DFT results

PET-OMAD-S (machine-learned potential) run on Y3GaO (Cmcm), Si substituting for Ga, 1 in 6 finished: substitution energy = -0.39 eV
LDA run on TiMoTe4 (P-3m1), I substituting for Te (site 1 of 4), 1 in 24 (remark: doubtful: it includes the strain energy of another functional's geometry) finished: substitution energy = -0.94 eV
HSE06 run on intermetallic V3Sn (P4/mmm), In substitutional on Sn, 1 in every 8 substituted finished: substitution energy = 0.76 eV
r2SCAN run on delafossite AgAlO2 (R-3m), P substituting for Al, 1 in 7 finished: substitution energy = 5.37 eV